Task: estimate the r2SCAN's harmonic phonons, and in part a learned potential's expansion of a structure that it relaxed and DFT didn't result for ZnInAsSe (R3m).
Answer: zero-point shift of the gap, with r2SCAN's phonons -51 meV, shift of the gap at 300 K from the static crystal's, with r2SCAN's phonons -132 meV and change of the gap with temperature near 300 K, with r2SCAN's phonons -0.363 meV/K